First-principles data

ordered TiIn0.5Ga0.5 (space group P4/mmm, No. 123), neutral interstitial O, 32-atom simulation cell
functional: HISS
DOS near E_F (about ±0.4 eV): 0.438 states/eV per atom

Sc6ZnSb2 (space group P-62m), Hf substituting for Sc (12-fold site), 16.7% Hf
functional: DFT (PBEsol)
DOS near E_F (about ±0.4 eV): 1.251 states/eV per atom